Task: estimate the r2SCAN result for the Cr-Ga compound Cr2Ga (I4/mmm) (remark: doubtful).
Answer: length of lattice vector c 8.459 Å

Q: What does PBEsol give for a neutral Mn-site vacancy (site 1 of 3) in Mn-Al compound Mn5Al (Cmmm) (36-site supercell)?
A: The average DOS within approximately ±0.4 eV of the Fermi level is 1.117 states/eV per atom, the spin polarization near the Fermi level is 34.75 %, the total spin magnetic moment of the cell is 15.22 Bohr magnetons and the maximum local spin moment is 2.473 Bohr magnetons.